PBEsol gives a (100) slab of CuAuZr (about 8 Å thick, with Pt for the outermost Au) (remark: doubtful) a magnetic moment of 0.10 μ_B/atom.
GW (G0W0 from r2SCAN) predicts that tetragonal Ca₂B₂SiO₇ (#113) has a calculated lowest direct bandgap of 8.687 eV.
rVV10 gives a sheet of Sb6Se2Te7 (Cm) (1 layer) a calculated Eg of 0.64 eV.
HSE06 predicts that the (100) face of tetragonal Cu₂HfSi₂ (#139) (5.5 Å film) (remark: doubtful) has a density of states N(E) averaged over approximately EF ± 0.2 eV of 0.178 states/eV per atom.